| compound | space group | method | nearest neighbours (Pd–Ge) [Å] | nearest neighbours (Pd–In) [Å] |
|---|---|---|---|---|
| Pd8InGe2 | C2/m | r2SCAN meta-GGA | 2.42 | 2.66 |